[r2SCAN+rVV10] Si(100)-(2×1), with one H on each dimer atom, reaction NiCp2 → NiC10H10* (in which the surface's Si-Si bond parts; NiCp2 = bis(cyclopentadienyl)nickel), 1.18 nm² cell: length of the new C-Si bond in the product (shorter of two) = 1.92 Å, length of the new C-Si bond in the product (longer of two) = 1.92 Å